Computed values

r2SCAN gives NbRuSi (P-6m2) (+3% biaxial strain in the (10-10) plane, other dimensions held) a ⟨dNN⟩ of 2.568 Å, a distance from ruthenium to the closest atom in its first coordination shell of 2.434 Å and a longest Ru bond length in the first coordination shell of 2.468 Å.
r2SCAN predicts that monoclinic Ga₂S₂Se (Cc, No. 9) (remark: doubtful: two programs disagree under PBEsol) has a ⟨dNN⟩ of 2.274 Å.
r2SCAN gives hexagonal lanthanum scandium oxide (LaScO₃) (P6̄m2, No. 187) (constrained to the LaYO₃ lattice) a ⟨dNN⟩ of 2.308 Å and a mean distance d_avg of the 6 nearest atoms from the Sc site of 2.262 Å.
r2SCAN gives α-quartz silicon dioxide (P3₂21, No. 154) (biaxially strained by +2% in the (0001) plane, cell otherwise fixed) a ⟨dNN⟩ of 1.614 Å, a distance from oxygen to the closest atom in its first coordination shell of 1.614 Å and a longest O bond length in the first coordination shell of 1.616 Å.
HSE06 gives rhombohedral AuAgCl₆ (R3̄, No. 148) (biaxially strained by -1.5% in the (0001) plane, cell otherwise fixed) a ⟨dNN⟩ of 2.383 Å, a distance from silver to the closest atom in its first coordination shell of 2.714 Å and a longest Ag bond length in the first coordination shell of 2.714 Å.
r2SCAN+D3(BJ) gives trigonal In₂H₂IBr₃ (P3m1, No. 156) (constrained to the Sc₂H₂IBr₃ lattice) a ⟨dNN⟩ of 2.510 Å and a mean distance d_avg of the 3 nearest atoms from the In site of 2.105 Å.
r2SCAN predicts that TiMo (I4/mmm) (on the lattice of TiNb) has a ⟨dNN⟩ of 2.791 Å and a mean distance d_avg of the 8 nearest atoms from the Mo site of 2.806 Å.
r2SCAN gives cubic Al₄N₃P (P4̄3m, No. 215) (biaxially strained by +2.25% in the (001) plane, cell otherwise fixed) a ⟨dNN⟩ of 2.020 Å, a distance from phosphorus to the closest atom in its first coordination shell of 2.222 Å and a longest P bond length in the first coordination shell of 2.222 Å.
r2SCAN predicts that wurtzite zinc(II) selenide (+1% strain along [112̄0], no Poisson relaxation) has a ⟨dNN⟩ of 2.459 Å, a distance from zinc to the closest atom in its first coordination shell of 2.459 Å and a longest Zn bond length in the first coordination shell of 2.463 Å.
HSE06 gives rhombohedral MgBeZn₂Te₄ (R3m, No. 160) (biaxially strained by -2.4% in the (101̄0) plane, cell otherwise fixed) a ⟨dNN⟩ of 2.551 Å, a distance from tellurium to the closest atom in its first coordination shell of 2.394 Å and a longest Te bond length in the first coordination shell of 2.741 Å.
r2SCAN predicts that tetragonal Ca₃STe₂ (I4/mmm, No. 139) (constrained to the Sr₃STe₂ lattice) has a ⟨dNN⟩ of 3.042 Å and a mean distance d_avg of the 6 nearest atoms from the Ca site of 3.261 Å.
r2SCAN predicts that hexagonal RbAcSe₂ (P6₃/mmc, No. 194) (constrained to the RbAcTe₂ lattice) has a ⟨dNN⟩ of 3.403 Å and a mean distance d_avg of the 6 nearest atoms from the Se site of 3.563 Å.
r2SCAN predicts that trigonal GaB₂NP₂ (P3m1, No. 156) (constrained to the GaB₂NAs₂ lattice) has a ⟨dNN⟩ of 1.889 Å and a mean first-shell distance at the P site of 2.044 Å.
HSE06 predicts that tetragonal ordered GaMo₀.₅W₀.₅O₄F (P4̄m2, No. 115) (+1.6% strain along [100], no Poisson relaxation) has a ⟨dNN⟩ of 1.809 Å, a distance from fluorine to the closest atom in its first coordination shell of 1.935 Å and a longest F bond length in the first coordination shell of 2.104 Å.
r2SCAN predicts that ilmenite-type zinc metagermanate (R3̄, No. 148) (biaxially strained by +3% in the (112̄0) plane, cell otherwise fixed) has a ⟨dNN⟩ of 1.917 Å, a distance from oxygen to the closest atom in its first coordination shell of 1.882 Å and a longest O bond length in the first coordination shell of 2.029 Å.
r2SCAN gives orthorhombic sodium tetraselenophosphate (Na₃PSe₄) (Pmn2₁, No. 31) (constrained to the Ag₃PSe₄ lattice) a ⟨dNN⟩ of 2.435 Å and a mean distance d_avg of the 6 nearest atoms from the Na site of 2.994 Å.
r2SCAN gives MgCu2SiSe4 (Pmn21) (+4.5% shear strain between [010] and [100]) a ⟨dNN⟩ of 2.357 Å, a distance from silicon to the closest atom in its first coordination shell of 2.292 Å and a longest Si bond length in the first coordination shell of 2.306 Å.
PBEsol gives tetragonal Ta₂NbGa₂ (P4/mbm, No. 127) (constrained to the Ta₂NbSi₂ lattice) a ⟨dNN⟩ of 2.503 Å and a mean distance d_avg of the 9 nearest atoms from the Ga site of 2.610 Å.
r2SCAN gives RbSrMgIn (F-43m) (on the lattice of BaSrMgIn) a ⟨dNN⟩ of 3.642 Å and a mean distance d_avg of the 8 nearest atoms from the Rb site of 3.642 Å.
r2SCAN gives tetragonal CaZr₂Ni₂ (I4/mmm, No. 139) (constrained to the CaZr₂Ir₂ lattice) a ⟨dNN⟩ of 2.816 Å and a mean distance d_avg of the 5 nearest atoms from the Ni site of 2.667 Å.
HSE06+D3 predicts that hexagonal GaBNAs (P6̄m2, No. 187) (biaxially strained by -3% in the (0001) plane, cell otherwise fixed) has a ⟨dNN⟩ of 1.830 Å, a distance from boron to the closest atom in its first coordination shell of 1.830 Å and a longest B bond length in the first coordination shell of 1.830 Å.
r2SCAN gives tetragonal MgTaCo₂ (P4/mmm, No. 123) (biaxially strained by +1.6% in the (001) plane, cell otherwise fixed) a ⟨dNN⟩ of 2.632 Å, a distance from magnesium to the closest atom in its first coordination shell of 2.780 Å and a longest Mg bond length in the first coordination shell of 3.101 Å.
r2SCAN gives monoclinic Mg₂VTaN₄ (P2/m, No. 10) (constrained to the Mg₂TiTaN₄ lattice) a ⟨dNN⟩ of 2.130 Å and a mean distance d_avg of the 6 nearest atoms from the V site of 2.124 Å.
r2SCAN predicts that tetragonal ordered Ba₀.₅Sr₁.₅Zn (P4mm, No. 99) (+2% strain along [001], no Poisson relaxation) has a ⟨dNN⟩ of 3.397 Å, a distance from strontium to the closest atom in its first coordination shell of 3.364 Å and a longest Sr bond length in the first coordination shell of 4.506 Å.
r2SCAN predicts that hexagonal Mo₂P₃ (P6̄m2, No. 187) (biaxially strained by +2.25% in the (0001) plane, cell otherwise fixed) has a ⟨dNN⟩ of 2.353 Å, a distance from molybdenum to the closest atom in its first coordination shell of 2.430 Å and a longest Mo bond length in the first coordination shell of 2.498 Å.
r2SCAN predicts that orthorhombic VSi (Pnma, No. 62) (constrained to the TiSi lattice) has a ⟨dNN⟩ of 2.491 Å and a mean distance d_avg of the 7 nearest atoms from the V site of 2.612 Å.
r2SCAN+D3(BJ) gives InS (R3m) (on the lattice of InSe) a ⟨dNN⟩ of 2.566 Å and a mean distance d_avg of the 3 nearest atoms from the S site of 2.566 Å.
r2SCAN gives tetragonal disilicon carbide (Si₂C) (I4̄m2, No. 119) (constrained to the Ge₂C lattice) a ⟨dNN⟩ of 2.097 Å and a mean first-shell distance at the Si site of 2.146 Å.
r2SCAN gives cubic NbIrCuAl (F4̄3m, No. 216) (constrained to the NbCoCuAl lattice) a ⟨dNN⟩ of 2.584 Å and a mean distance d_avg of the 8 nearest atoms from the Ir site of 2.584 Å.
PBEsol gives L10 VRh (constrained to the VPt lattice) a ⟨dNN⟩ of 2.668 Å and a mean distance d_avg of the 12 nearest atoms from the Rh site of 2.689 Å.
r2SCAN gives W2Al (I4/mmm) (on the lattice of V2Al) a ⟨dNN⟩ of 2.609 Å and a mean distance d_avg of the 14 nearest atoms from the W site of 2.804 Å.
r2SCAN predicts that tetragonal Li₂BaSiS₄ (I4̄2m, No. 121) (constrained to the Li₂RaSiS₄ lattice) has a ⟨dNN⟩ of 2.384 Å and a mean distance d_avg of the 8 nearest atoms from the Ba site of 3.298 Å.